Calculated properties

* one niobium atom on free-standing graphene with a six-atom hole (one ring) whose 6 rim atoms are replaced by oxygen, relaxed adsorption geometry: r2SCAN+rVV10 (remark: the spin state depends on the k-mesh) site-projected moment of Nb (Hirshfeld scheme) 3.65 μB, spin moment of the whole cell (N↑ − N↓) 3.27 μB